Simulation summary

| Formula | Case | Method | Remark | Vacuum-level shift ΔE_vac from the unmodified surface, with the slab-interior potential as reference [eV] |
|---|---|---|---|---|
| β-phase Si3N4(0001) with 6.0 OH and 6.0 NH per nm² and 5.3 HF per nm² adsorbed on it | cell area 1.50 nm² | RPBE//r2SCAN+rVV10 | a rebuilt layer, which a real surface needn't reach; the starting surface has a lower form | -1.06 |
| Si(111) with a full OH monolayer on the surface Si atoms, after 0.9 nm⁻² of the OH have been replaced by Cl | cell area 1.15 nm² | RPBE//r2SCAN+rVV10 | r2SCAN+rVV10 missed its lab check on level shifts | 0.23 |